{"formula": "CaCoF5", "sg": "C2/m", "case": "-2% biaxial strain in the (001) plane", "xc": "MACE-MPA-0 (machine-learned potential)", "volume [Å³ per atom]": 15}
{"formula": "Be2BO3H", "sg": "R-3c", "case": "+1.5% biaxial strain in the (0001) plane", "xc": "DFT (PBEsol)", "remark": "doubtful", "conduction-band effective mass [m_0]": 2.30}